crystal, space group, system, functional, remark, result
gaseous B(NMe2)2, -, name: bis(dimethylamido)boron, B2GP-PLYP-D3(BJ)//ωB97X-D3(BJ), not checked against measurements; the ion is at best metastable, adiabatic electron affinity (AEA) -0.17 eV; vertical detachment energy (VDE) of the anion 0.14 eV
Co segregated at the Σ3 (111)[1-10] symmetric tilt grain boundary in fcc Cu, -, one segregated atom for every 0.66 nm² of boundary, DFT-PBEsol, the same calculation in r2SCAN missed its lab check, min E_seg vs. substitutional solute in bulk Cu (E_seg < 0: segregation favored) 0.03 eV
Si + Se system (two neutral atoms in free space), -, "pair energy minus the sum of the isolated-atom energies, lowest state found", scalar-relativistic r²SCAN, not checked against measurements, interaction energy ΔE_int at 1.8 Å -4.300 eV; interaction energy ΔE_int at 2 Å -5.558 eV
Sn in place of one Si atom 6.1 Å below the Si-terminated CoSi2(111) surface, -, -, rev-vdW-DF2, this method missed its lab check on pure metals; the thin clean slab is slightly more stable with its upper planes slid, E_f(Sn_Si) with μ_Sn from solid α-Sn and μ_Si from solid Si 1.70 eV
Si, -, "substitutional Co, total magnetic moment 1 μB for q = 0 and 2 μB for q = -1", DFT-HSE06, may be a broken-symmetry spin state; such values missed their lab check, "E(q = 0, Req of q = -1) − E(q = 0, Req of q = 0) 0.12 eV; Huang–Rhys S of the final charge state 0 after a vertical transition at the geometry of charge state -1 6.2; effective vibrational energy ħΩ of the charge 0 state along the 0/-1 configuration coordinate 19 meV; E(q = -1, Req of q = 0) − E(q = -1, Req of q = -1) 0.12 eV; Huang–Rhys S of the final charge state -1 after a vertical transition at the geometry of charge state 0 6.5; effective vibrational energy ħΩ of the charge -1 state along the 0/-1 configuration coordinate 19 meV"
"hydroxylated bixbyite In2O3(111), with 3.4 bridging OH per nm², after replacing 2.3 OH per nm² by Br", -, "reaction OH(surface) + HBr(g) → Br(surface) + H2O(g), 1.78 nm² cell", RPBE//r²SCAN+rVV10, not checked against measurements, "cumulative average reaction energy up to this coverage, starting from zero -0.88 eV; average reaction energy from 1.1 per nm² to this coverage -0.72 eV"
CoCp2 adsorbed on bare TiN(100), -, "coverage 0.86 per nm², intact", rev-vdW-DF2, the same calculation in r2SCAN+rVV10 missed its lab check, "energy of adsorption, negative when adsorption is favorable -0.78 eV"
low-density non-crystalline InGaZnO4 (mass density 4.75 g/cm³), -, "O atom (bonded to 1 In, 1 Ga and 1 Zn; 3.59 Å from the defect) at an O vacancy (charge 0; the missing O was bonded to 2 Ga and 1 Zn; nearest metals Ga at 2.1 Å, Ga at 2.4 Å, Zn at 2.6 Å, In at 3.6 Å and In at 3.6 Å)", LAK on r²SCAN geometries, such values missed their lab check; a learned potential made the glass, NQCC C_Q for ¹⁷O 4.34 MHz
oxygen-vacancy–hydrogen complex near the interface of an amorphous HfO2 film on amorphous InGaZn4O7, -, 0.9 Å into the a-InGaZn4O7 from interface 2, DFT-HSE06, one site in one model; a nearby site is lower; a lower state of another sort isn't counted; a lower structure may be missing; the passivant doesn't stay bonded at the defect; includes a wider rearrangement of the stack; not checked against measurements, "binding energy Eb referenced to an isolated H atom, positive for a bound state, with the defect charge unchanged at +2 5.10 eV; H binding energy with EF at midgap of a-InGaZn4O7 (free-atom reference, positive = bound) 5.10 eV"
zirconium adatom on the aluminum-terminated (0001) face of Zr4Al3 in the P6/mmm structure, -, "ideal bulk truncation, energetically most favorable termination", RPBE, not checked against measurements; may include the magnetism of the slab's underside; uses lower magnetic states in which it wasn't relaxed, "E_f,eff (300 °C, stoichiometric bulk reference) 0.63 eV"
"Ni–CO bond cleavage in adsorbed Ni(CO), giving Ni* + CO*, on Ni/Si-terminated NiSi(111)", -, -, rev-vdW-DF2, -, "Ni–C distance in the transition state, breaking bond 2.71 angstrom; magnitude of the imaginary frequency at the transition state in the rigid-slab approximation 92 1/cm; net atomic Bader charges summed over the adsorbate in the transition state -0.86 e; ZPE(TS) − ZPE(reactant state) -0.04 eV"
gas-phase electron-impact dissociative ionization TiF2(NH3) + e⁻ → NH3⁺ + TiF2 + 2e⁻, -, -, CCSD(T)//ωB97X-D3(BJ), not checked against measurements, "Eth (thermochemical, 0 K) 11.39 eV"
amorphous In-Ga-Zn oxide (In:Ga:Zn = 1:1:4), -, "Zn atom (neighbours O at 1.90, 1.91 and 1.98 Å; nearest metal Zn at 2.86 Å; 2.0 Å from the defect) at an O vacancy (charge +1; the missing O was bonded to 4 Zn; nearest metals Zn at 1.8 Å, Zn at 1.9 Å, Zn at 2.0 Å, Zn at 2.3 Å and Ga at 3.5 Å)", DFT-r2SCAN, a learned potential made the glass; this form is never the stable one in HSE06, s contribution to the local spin moment in the PAW sphere 0.006 electrons; p-projected spin density integrated over the atomic PAW sphere 0.023 electrons; l = 2 spin population in the atom's PAW augmentation sphere 0.014 electrons
Pd3Pb, Pm-3m, r2SCAN structure, LAK + Boltzmann transport with a constant mean free path, not checked against measurements, "three-axis-averaged transverse orbital Δρ/ρ(0) at Bℓ = 100 T nm (ℓ the mean free path) 2.8 %; three-axis-averaged transverse orbital Δρ/ρ(0) at Bℓ = 1000 T nm (ℓ the mean free path) 110 %; longitudinal orbital magnetoresistance Δρ/ρ at Bℓ = 100 T nm, averaged over three axes 1.1 %; longitudinal orbital magnetoresistance Δρ/ρ at Bℓ = 1000 T nm, averaged over three axes 12 %"
Al(N(CH3)2)2(iPr-amd) adsorbed on Al/Ni-terminated NiAl(110), -, "iPr-amd: N,N'-diisopropylacetamidinate", optB88-vdW//rev-vdW-DF2, the same calculation in rev-vdW-DF2 missed its lab check, Ead (negative = bound) -2.16 eV; formation energy w.r.t. Al(s) + CH4(g) + NH3(g) + H2(g) 6.17 eV
bcc Mo(110) / 15.5 O atoms per nm² / hcp Ru(0001) junction, -, "written bottom/top, 14:15 surface unit cells matched, mismatch strain up to 1.4%, each crystal twisted by 11° from the previous one (close-packed rows)", DFT-r2SCAN, an idealized interface; a lower structure may exist, net Bader charge per unit area of the O -18.4 e/nm²
gaseous GeMeBr⁺, -, "doublet, cation of: bromo(methyl)germanium", ωB97X-D3(BJ), -, internuclear separation R(Ge–C) 1.965 angstrom; internuclear separation R(Ge–Br) 2.209 angstrom; Br–Ge–C valence angle 116 degrees
a free-standing (101) film of 3 cation layers cut from anatase (I41/amd) TiO2, -, bare, r²SCAN+rVV10, not checked against measurements, average bond length in cation layer 1 from the surface (averaged over both surfaces) 1.916 angstrom; average bond length in cation layer 2 from the surface (averaged over both surfaces) 1.940 angstrom
Al(NMe2)3 adsorbed on α-cristobalite SiO2(101) with 4.9 single silanols per nm², -, "intact molecule, surface coverage 0.61 nm^-2", HSE06-D3//r²SCAN+rVV10, "the same calculation in r2SCAN+rVV10 missed its lab check; counts from the monomer, though the vapour can be largely dimers; at best metastable, as a reacted form is lower in r2SCAN+rVV10", "energy of adsorption, negative when adsorption is favorable -1.59 eV"
Mo self-adatom on Mo(110) with 25 at.% Sn in the outermost layer, -, -, transition-state theory on RPBE with r²SCAN+rVV10's prefactor, "not checked against measurements; the added element's arrangement is assumed; the prefactor is assumed, and may be tenfold off", "kex per path, adatom ↔ surface atom (T = 25 °C) 1.7e-19 s⁻¹; kex per path, adatom ↔ surface atom (T = 100 °C) 3.5e-13 s⁻¹; kex per path, adatom ↔ surface atom (T = 250 °C) 5.3e-06 s⁻¹; kex per path, adatom ↔ surface atom (T = 400 °C) 0.051 s⁻¹"
clean W(110), -, "reaction WCl5 → WCl4* + Cl* at a full inhibitor layer of acetic acid (bound by AcOH → C2H3O2* + ½ H2; 7.4 per nm²), less one molecule per cell,, supercell area of 1.48 nm²", r²SCAN+rVV10, "not checked against measurements; the inhibitors move aside, over an unknown barrier", TS energy relative to separated reactants 0.36 eV; adsorbed-product state energy with respect to the isolated reactants -0.63 eV
interstitially incorporated Ru in amorphous La2O3, -, average of the lowest-energy sites of the cells, DD-PBE0 on r²SCAN geometries, not checked against measurements; a learned potential made the glass; charge or spin leaves the guest in some cells, (0/−1) thermodynamic transition level above the valence band edge 4.24 eV
interstitial C at the coincidence interface of B20 CoSi(001) with O-terminated α-quartz SiO2(0001), -, "solute coverage 1 atom per 1.54 nm², 8:7 coincidence cell, 0° rotation, SiO2 strained 2.9% and 1.8%", RPBE, "not checked against measurements; an idealized interface, with no sites tried inside the SiO2; the partner has distorted; the host has moments that may be an artifact; the interface was relaxed in a higher electronic state", ground-state-site segregation energy from an interstitial site in bulk CoSi (negative if energetically favourable) -3.67 eV
CH3CH(CH3)CH3(ads) on Ru(10-11), -, -, detailed balance with unit sticking on r²SCAN+rVV10//rev-vdW-DF2, the same calculation in rev-vdW-DF2 missed its lab check on binding energies, log10 of the rate constant for desorption in s⁻¹ at 200 °C 7.9; log10 of the rate constant for desorption in s⁻¹ at 300 °C 9.1; log10 of the rate constant for desorption in s⁻¹ at 400 °C 10.0
Ti2AlN, P63/mmc, "slip by 1/3[11-20] on (0001), between atomic planes 2.24 Å apart", DFT-r2SCAN, not checked against measurements, "unstable SFE with both in-plane and out-of-plane relaxation 964 mJ/m²; normalized displacement at the GSFE curve maximum, with sideways relaxation also allowed 0.37"
monoclinic HfO2, P2_1/c, "Re dopant on a Hf site, total magnetic moment 1 μB for q = +2 and 2 μB for q = +1", DFT-HSE06, -, configuration coordinate displacement ΔQ for the +2/+1 transition 2.07 amu^½ Å; maximum atomic displacement between charge states +2 and +1 0.10 angstrom
O + Ca system (two neutral atoms in free space), -, "lowest state identified, atoms colliding head-on, vs. initial relative kinetic energy", scalar-relativistic CCSD(T), not checked against measurements, apsis of the collision at 3000 eV 0.2175 angstrom
polar orthorhombic (Pca21) Hf0.5Zr0.5O2 with Be on 6.25% of the cation sites and compensating vacancies on 3.12% of the O sites, -, "stress-free, one Hf15Zr15Be2O62 SQS, monodomain, 1 = long axis, 3 = polarization direction with fluorite as the nonpolar reference", DFT-PBEsol, not checked against measurements, C11 320 GPa; C22 363 GPa; C33 380 GPa; C23 128 GPa; C13 110 GPa; C12 127 GPa
the gas-phase dissociative electron attachment e⁻ + C6F12O → CF3CFC(O)CF2CF3 + CF3⁻, -, parent molecule: perfluoro(2-methyl-3-pentanone), r²SCAN-D4//ωB97X-D3(BJ), not checked against measurements, "Eth (thermochemical, 0 K) 1.47 eV"
clean (100) facet of the cubic polymorph of TaN (distorted structure), -, "Cl atom (bonded to Ta of the surface; one of 4 alike) of reacted SiCl4 (split into Si (on N) and 4 × Cl (on Ta)), coverage 0.65 × 10¹⁴ cm⁻²", r²SCAN on r²SCAN+rVV10 geometries, "the thin slab distorts; the surface is metastable, as it has a lower form; other products may be lower", "Q_Bader of Cl (ground state) -0.65 e; QTAIM charge of Cl in the presence of the core hole, including the hole's charge -0.02 e; screening electrons gained by the adsorbate with the core hole (Bader count, which overstates charge transfer) 0.43"
the gas-phase dissociation SiMe2(OH)2⁺ → SiMe(OH)2 + CH3⁺, -, -, ωB97M-V//ωB97X-D3(BJ), not checked against measurements, fragmentation energy at 0 K 4.31 eV
polar orthorhombic ZrO2 containing Sn on 6.25% of cation sites and uncompensated V_O on 1.56% of O sites, -, "cell relaxed to zero stress, single Zr30Sn2O63 SQS, all units switched together through Pbcm, oxygen penetrating the cation planes", DFT-PBEsol, not checked against measurements, "energy barrier to polarisation reversal, ΔEb 126.0 meV per formula unit; energy difference between the reversed and initial states at fixed dopant positions 0.2 meV per formula unit; Ps along c (ΔP/2) 66.8 μC/cm2"